Q: What does PBEsol with a finer k-mesh on r²SCAN+rVV10 geometries give for a RuO2(100)(O-terminated)/HfO2(001)/RuO2(100)(O-terminated) supercell in short circuit, with HfO2 in the monoclinic P21/c phase (8 cation planes thick, clamped to the polar phase's lattice, twofold axis a along the polar phase's long axis, rutile RuO2 strained to fit the film, single domain) (remark: not checked against measurements; an electrode reconstructed; an interface reacted; an energy is sensitive to spin; an electrode reconstructed in the reference capacitor)?
A: The energy relative to the same capacitor with a polar film is -11 meV per formula unit.